Relaxed structures from a DFT study of interstitial H near the interface of amorphous Al2O3 on β-Ga2O3(-201)

They can include metastable forms and reference structures, such as a clean host or a free molecule. Learned potentials proposed many of the starting structures, and made any amorphous part.

A periodic cell (Al48Ga60HO162, charge -1), relaxed in HSE06:
271
Lattice="10.5862 0 0 0.3246 10.5813 0 0 0 25.3893" pbc="T T T"
Al 0.469 9.925 0.033
Ga 5.968 8.685 0.119
Ga 3.671 6.66 0.212
Ga 7.843 0.143 0.435
Ga 9.876 2.257 0.355
Ga 1.687 4.238 0.434
O 3.374 4.855 0.82
O 5.446 6.941 0.776
O 7.606 9.076 1.034
O 0.99 2.67 1.08
O 0.398 5.514 1.075
O 4.763 9.951 1.113
O 9.601 0.466 1.184
O 3.884 1.906 1.244
O 6.209 4.009 1.161
O 8.391 6.129 1.176
O 6.65 1.428 1.271
O 2.615 7.687 1.299
O 10.492 8.489 1.327
O 1.851 10.421 1.324
O 8.827 3.38 1.439
Ga 6.454 5.888 2.016
Ga 4.339 3.762 2.085
Ga 2.076 1.602 2.234
Ga 8.692 8.025 2.19
Ga 3.217 9.273 2.172
Ga 1.042 7.186 2.256
Ga 5.07 0.792 2.422
Ga 7.272 2.899 2.485
Ga 9.382 4.944 2.49
Ga 10.847 10.107 2.634
O 4.937 5.313 3.116
O 7.116 7.364 3.147
O 2.763 3.213 3.158
O 3.318 0.387 3.304
O 5.507 2.525 3.341
O 9.897 6.713 3.27
O 7.668 4.636 3.37
O 2.081 6.026 3.434
O 4.294 8.182 3.421
O 1.488 8.832 3.419
O 9.254 9.453 3.45
O 0.624 1.081 3.481
O 6.459 10.252 3.512
O 8.327 1.761 3.606
O 10.53 3.927 3.578
Ga 3.79 6.493 3.965
Ga 5.991 8.533 4.022
Ga 1.666 4.356 4.079
Ga 7.794 0.101 4.165
Ga 10.009 2.265 4.155
Ga 9.769 6.877 5.147
Ga 3.205 0.518 5.165
Ga 5.391 2.643 5.205
Ga 7.573 4.762 5.223
Ga 1.391 8.952 5.263
O 4.909 0.951 5.711
O 9.281 5.199 5.726
O 0.868 7.271 5.736
O 3.083 9.424 5.742
O 7.089 3.073 5.75
O 1.516 4.484 5.941
O 3.687 6.597 5.868
O 5.878 8.696 5.901
O 7.696 0.25 6.002
O 2.079 1.713 5.977
O 9.884 2.388 6.002
O 4.244 3.837 5.956
O 6.426 5.952 5.963
O 8.622 8.046 5.962
O 10.801 10.164 5.987
Ga 4.115 8.345 6.946
Ga 0.509 1.138 6.994
Ga 8.116 2.029 7.03
Ga 2.697 3.252 6.991
Ga 10.301 4.142 7
Ga 4.872 5.375 6.965
Ga 1.916 6.229 6.966
Ga 7.067 7.482 6.977
Ga 9.24 9.589 6.999
Ga 6.268 10.481 6.983
O 2.534 7.786 7.94
O 9.322 0.781 8.01
O 6.551 1.449 7.998
O 0.93 2.906 8
O 8.737 3.579 8.01
O 3.126 5.029 7.999
O 0.357 5.666 7.995
O 5.291 7.12 7.987
O 7.466 9.226 7.997
O 4.72 9.895 7.96
O 1.556 0.056 8.194
O 3.752 2.189 8.209
O 5.917 4.309 8.226
O 8.1 6.409 8.226
O 10.289 8.512 8.204
Ga 3.246 0.508 8.749
Ga 5.426 2.641 8.825
Ga 7.592 4.753 8.846
Ga 9.789 6.848 8.801
Ga 1.391 8.963 8.769
Ga 9.203 0.918 9.881
Ga 0.798 3.048 9.87
Ga 3.024 5.15 9.882
Ga 5.205 7.229 9.866
Ga 7.365 9.368 9.871
O 0.328 1.349 10.381
O 2.511 3.466 10.385
O 6.894 7.68 10.422
O 9.072 9.794 10.383
O 4.714 5.567 10.46
O 5.892 0.007 10.606
O 3.124 0.625 10.594
O 8.051 2.126 10.634
O 10.226 4.236 10.641
O 4.039 8.429 10.611
O 1.275 9.088 10.616
O 5.324 2.772 10.68
O 7.492 4.889 10.706
O 1.854 6.336 10.663
O 9.692 6.99 10.657
Ga 1.368 0.286 11.622
Ga 3.548 2.417 11.646
Ga 2.471 7.88 11.65
Ga 4.665 9.994 11.597
Ga 6.517 1.547 11.709
Ga 8.67 3.648 11.72
Ga 0.277 5.763 11.681
Ga 7.911 6.631 11.726
Ga 10.098 8.745 11.663
Ga 5.749 4.498 11.811
O 1.998 1.825 12.602
O 2.891 9.603 12.635
O 10.726 10.293 12.614
O 4.691 1.145 12.656
O 4.125 3.962 12.662
O 6.34 6.086 12.722
O 8.545 8.177 12.666
O 7.61 0.402 12.769
O 9.77 2.562 12.817
O 6.986 3.266 12.823
O 9.151 5.426 12.764
O 0.696 7.565 12.772
O 5.717 8.931 12.816
O 1.321 4.69 12.852
O 3.477 6.861 12.943
Ga 9.26 0.907 13.393
Ga 0.855 3.009 13.403
Ga 5.171 7.305 13.446
Ga 7.394 9.37 13.43
Ga 2.984 5.167 13.464
Al 2.796 9.713 14.403
Al 4.615 1.164 14.455
Al 9.202 5.494 14.581
Al 0.546 7.704 14.585
O 6.271 1.528 14.765
Al 7.006 3.187 14.855
O 4.447 10.098 14.909
O 1.343 0.263 15.064
O 8.713 3.886 15.082
O 0.224 6.043 15.087
O 9.096 1.032 15.211
O 0.829 2.95 15.223
O 5.694 4.436 15.22
O 2.15 8.248 15.154
O 2.931 5.08 15.269
O 8.017 6.645 15.275
O 5.358 7.352 15.294
O 7.297 9.436 15.277
O 3.555 2.294 15.357
O 9.955 8.794 15.427
Al 6.421 5.998 15.823
Al 1.888 1.681 15.988
Al 7.179 0.708 16.134
Al 4.069 3.888 16.117
Al 5.559 9.032 16.16
Al 10.43 10.416 16.223
Al 9.81 2.861 16.292
Al 8.416 8.187 16.333
Al 1.418 5.232 16.453
O 7.365 2.515 16.609
O 5.603 0.11 17.028
O 0.269 1.372 17.042
Al 2.313 8.351 16.957
O 10.58 4.347 17.156
O 3.942 9.031 17.259
O 8.698 10.487 17.299
O 2.668 4.222 17.424
O 6.858 5.348 17.373
O 1.507 6.832 17.365
O 6.768 8.14 17.351
O 1.026 9.498 17.438
O 2.662 1.028 17.547
O 5.049 3.566 17.723
O 9.275 7.214 17.678
Al 4.104 0.112 17.919
H 9.276 2.6 17.937
Al 6.888 3.485 18.02
Al 1.136 0.436 18.27
Al 8.148 6.002 18.358
Al 0.282 7.36 18.696
Al 10.042 3.931 18.795
Al 3.768 4.152 18.752
Al 7.799 0.552 18.906
O 8.32 4.352 18.995
O 6.662 1.946 19.122
Al 6.619 8.309 19.113
O 10.607 5.713 19.537
O 4.393 0.453 19.665
O 4.151 5.579 19.704
O 7.456 6.859 19.736
O 2.099 7.907 19.653
O 4.913 8.364 19.721
O 7.529 9.65 19.751
O 1.155 0.174 19.944
O 0.418 2.867 19.881
O 10.292 8.573 19.915
O 9.121 0.661 19.995
O 3.462 2.949 20.01
Al 3.604 7.198 20.141
Al 5.234 2.085 20.251
Al 1.902 3.07 20.805
Al 1.225 9.099 20.824
Al 4.415 9.732 20.804
Al 10.531 1.271 20.917
Al 9.064 9.581 20.89
O 5.793 3.72 20.981
Al 0.289 5.78 21.263
Al 5.017 5.303 21.354
Al 7.979 6.481 21.387
O 1.647 4.648 21.667
O 4.093 6.876 21.823
O 2.914 9.432 21.767
O 9.213 5.217 21.861
O 8.648 8.011 21.93
O 10.621 10.213 21.944
O 5.432 1.471 21.956
O 1.565 1.822 21.955
O 0.88 7.272 21.994
O 6.404 6.234 22.086
O 5.533 9.325 22.1
O 9.493 2.193 22.277
O 8.152 10.501 22.375
Al 6.161 0.066 22.758
Al 5.596 3.128 22.758
O 4.279 4.41 22.779
Al 5.485 7.646 22.827
Al 8.879 3.724 22.915
Al 9.278 0.624 23.227
Al 2.63 4.754 23.158
O 7.179 3.679 23.502
Al 3.097 9.399 23.552
Al 1.728 1.714 23.675
Al 0.964 7.352 23.716
Al 8.623 8.301 23.668
O 6.915 7.97 23.993
O 3.043 0.522 24.105
O 2.046 3.403 24.147
O 2.186 6.122 24.218
O 4.264 8.156 24.197
O 9.856 7.041 24.253
O 1.525 8.928 24.264
O 0.241 1.015 24.373
O 5.257 2.402 24.405
O 9.732 4.139 24.433
O 9.425 9.716 24.427
O 6.182 10.493 24.509
O 8.258 1.665 24.704
Al 4.477 0.959 25.15
Al 6.804 2.857 25.147
Al 9.581 5.658 25.306

A periodic cell (Al48Ga60HO162, charge -1), relaxed in HSE06:
271
Lattice="10.5862 0 0 0.3246 10.5813 0 0 0 25.3893" pbc="T T T"
Al 0.459 9.962 0.026
Ga 5.965 8.707 0.117
Ga 3.667 6.681 0.213
Ga 7.83 0.166 0.421
Ga 9.871 2.273 0.353
Ga 1.68 4.256 0.44
O 3.367 4.875 0.824
O 5.441 6.961 0.775
O 7.602 9.099 1.032
O 0.982 2.69 1.084
O 0.391 5.536 1.075
O 4.76 9.97 1.113
O 9.594 0.484 1.179
O 3.879 1.924 1.25
O 6.205 4.033 1.171
O 8.388 6.152 1.175
O 6.649 1.448 1.277
O 2.61 7.706 1.301
O 10.485 8.509 1.324
O 1.845 10.443 1.325
O 8.816 3.4 1.428
Ga 6.447 5.906 2.015
Ga 4.334 3.779 2.087
Ga 2.072 1.618 2.236
Ga 8.686 8.044 2.186
Ga 3.215 9.291 2.171
Ga 1.037 7.204 2.257
Ga 5.069 0.807 2.422
Ga 7.269 2.914 2.489
Ga 9.377 4.961 2.485
Ga 10.842 10.122 2.631
O 4.933 5.329 3.118
O 7.112 7.38 3.145
O 2.758 3.229 3.159
O 3.315 0.399 3.307
O 5.504 2.538 3.345
O 9.893 6.727 3.271
O 7.669 4.647 3.374
O 2.075 6.041 3.436
O 4.289 8.197 3.425
O 1.482 8.846 3.42
O 9.251 9.468 3.45
O 0.62 1.094 3.483
O 6.455 10.266 3.517
O 8.326 1.776 3.608
O 10.524 3.94 3.576
Ga 3.784 6.507 3.966
Ga 5.987 8.547 4.023
Ga 1.659 4.37 4.079
Ga 7.792 0.115 4.165
Ga 10.008 2.278 4.16
Ga 9.769 6.878 5.148
Ga 3.206 0.518 5.169
Ga 5.392 2.644 5.208
Ga 7.575 4.763 5.225
Ga 1.391 8.954 5.264
O 4.91 0.953 5.718
O 9.282 5.201 5.731
O 0.868 7.273 5.74
O 3.083 9.425 5.748
O 7.09 3.075 5.755
O 1.513 4.482 5.942
O 3.685 6.598 5.871
O 5.878 8.7 5.904
O 7.699 0.253 6.005
O 2.079 1.709 5.984
O 9.886 2.387 6.007
O 4.243 3.834 5.961
O 6.427 5.952 5.966
O 8.624 8.048 5.967
O 10.806 10.163 6.002
Ga 0.514 1.135 7.006
Ga 8.117 2.025 7.032
Ga 2.696 3.248 6.994
Ga 10.302 4.139 7.004
Ga 4.87 5.374 6.965
Ga 1.915 6.227 6.969
Ga 7.067 7.482 6.978
Ga 4.114 8.345 6.951
Ga 9.243 9.587 7.005
Ga 6.269 10.48 6.987
O 2.534 7.782 7.945
O 9.323 0.779 8.021
O 6.553 1.445 8.005
O 0.93 2.9 8.006
O 8.738 3.574 8.013
O 3.122 5.02 7.999
O 0.357 5.663 7.997
O 5.29 7.118 7.987
O 7.469 9.226 8
O 4.723 9.892 7.97
O 1.563 0.053 8.215
O 3.748 2.181 8.216
O 5.916 4.306 8.224
O 8.102 6.407 8.224
O 10.289 8.512 8.221
Ga 3.255 0.501 8.771
Ga 5.423 2.639 8.822
Ga 7.592 4.751 8.838
Ga 9.791 6.842 8.805
Ga 1.396 8.956 8.781
Ga 9.205 0.907 9.891
Ga 0.8 3.03 9.878
Ga 3.015 5.125 9.882
Ga 5.201 7.223 9.866
Ga 7.366 9.356 9.873
O 0.334 1.329 10.39
O 2.513 3.44 10.394
O 4.708 5.555 10.441
O 6.894 7.668 10.413
O 9.065 9.79 10.405
O 3.146 0.613 10.626
O 10.224 4.222 10.64
O 4.031 8.415 10.617
O 1.282 9.067 10.633
O 6.21 10.567 10.62
O 8.047 2.109 10.656
O 5.32 2.755 10.678
O 7.493 4.874 10.697
O 1.853 6.313 10.663
O 9.695 6.971 10.664
Ga 1.372 0.26 11.638
Ga 4.664 9.969 11.623
Ga 6.499 1.531 11.696
Ga 3.552 2.392 11.675
Ga 8.67 3.647 11.72
Ga 0.278 5.74 11.691
Ga 7.911 6.612 11.724
Ga 2.478 7.848 11.662
Ga 10.106 8.715 11.672
Ga 5.727 4.506 11.782
O 2.002 1.791 12.622
O 4.116 3.948 12.646
O 10.723 10.267 12.613
O 4.754 1.159 12.726
O 6.333 6.085 12.688
O 8.543 8.161 12.652
O 2.901 9.583 12.665
O 7.559 0.418 12.819
O 9.767 2.529 12.79
O 6.947 3.298 12.824
O 1.318 4.654 12.848
O 9.137 5.397 12.784
O 0.711 7.507 12.778
O 5.703 8.9 12.815
O 3.481 6.822 12.948
Ga 9.244 0.883 13.358
Ga 0.845 2.98 13.4
Ga 7.382 9.338 13.404
Ga 2.981 5.133 13.475
Ga 5.171 7.271 13.468
Al 2.833 9.683 14.44
Al 4.713 1.187 14.54
Al 9.165 5.427 14.625
Al 0.597 7.594 14.597
Al 6.908 3.371 14.738
O 4.479 10.131 14.939
O 6.355 1.673 15.004
O 8.715 3.756 15.028
O 1.334 0.182 15.136
O 5.54 4.598 15.11
O 0.207 5.941 15.119
O 9.127 0.933 15.185
O 0.79 2.838 15.212
O 2.201 8.187 15.161
O 7.288 9.46 15.232
O 2.836 5.018 15.269
O 7.99 6.556 15.345
O 5.34 7.412 15.298
O 3.555 2.284 15.358
O 10.017 8.69 15.365
Al 6.35 6.053 15.907
Al 1.897 1.646 15.992
Al 7.371 0.573 16.111
Al 4.043 3.898 16.109
Al 9.724 2.645 16.218
Al 5.589 9.052 16.174
Al 10.507 10.278 16.182
H 7.017 3.595 16.377
Al 8.48 8.287 16.446
Al 1.36 5.142 16.466
Al 2.363 8.281 16.97
O 5.67 0.118 17.063
O 0.17 1.313 17.102
O 10.525 4.11 17.175
O 8.818 10.046 17.177
O 8.118 1.918 17.29
O 6.783 8.179 17.347
O 3.965 9.037 17.264
O 1.488 6.778 17.358
O 2.639 1.002 17.541
O 2.646 4.22 17.454
O 6.57 5.54 17.534
O 1.062 9.414 17.458
O 5.019 3.475 17.665
O 9.279 7.149 17.698
Al 4.13 0.132 17.924
Al 6.913 3.316 17.94
Al 1.119 0.385 18.269
Al 8.032 6.002 18.316
Al 7.841 0.67 18.749
Al 3.806 4.149 18.736
Al 0.28 7.415 18.669
O 8.386 4.298 18.782
Al 10.147 4.144 18.879
Al 6.645 8.351 19.105
O 6.577 1.965 19.181
O 10.676 5.754 19.555
O 2.118 7.929 19.641
O 4.352 0.468 19.677
O 4.152 5.579 19.706
O 7.491 6.891 19.744
O 4.936 8.38 19.725
O 7.56 9.726 19.669
O 1.158 0.198 19.949
O 9.141 0.723 19.9
O 0.396 2.932 19.877
O 10.298 8.603 19.908
O 3.458 2.976 20.02
Al 3.624 7.208 20.12
Al 5.192 2.104 20.29
Al 1.896 3.11 20.803
Al 1.224 9.123 20.827
Al 4.403 9.741 20.802
Al 9.045 9.657 20.824
Al 10.517 1.308 20.892
O 5.784 3.744 21.02
Al 0.305 5.837 21.294
Al 5.018 5.328 21.362
Al 7.98 6.541 21.394
O 1.643 4.686 21.681
O 9.215 5.259 21.834
O 4.094 6.905 21.814
O 2.902 9.457 21.774
O 1.547 1.862 21.946
O 8.644 8.073 21.921
O 10.592 10.269 21.913
O 5.377 1.502 21.994
O 0.884 7.332 22.004
O 6.407 6.269 22.089
O 5.526 9.353 22.101
O 9.478 2.236 22.256
O 8.133 10.569 22.339
Al 6.148 0.101 22.752
Al 5.585 3.165 22.779
O 4.278 4.458 22.809
Al 5.481 7.675 22.823
Al 8.871 3.763 22.907
Al 9.26 0.664 23.203
Al 2.627 4.784 23.171
O 7.178 3.717 23.513
Al 3.098 9.431 23.555
Al 1.722 1.743 23.664
Al 0.963 7.393 23.729
Al 8.619 8.336 23.657
O 6.914 8.001 23.99
O 3.039 0.556 24.106
O 2.039 3.429 24.151
O 2.178 6.156 24.224
O 9.851 7.075 24.247
O 4.261 8.183 24.198
O 1.522 8.969 24.268
O 0.232 1.048 24.363
O 5.258 2.441 24.427
O 9.731 4.181 24.417
O 9.413 9.755 24.41
O 6.184 10.524 24.511
O 8.253 1.695 24.7
Al 4.477 0.992 25.148
Al 6.812 2.894 25.154
Al 9.577 5.69 25.302
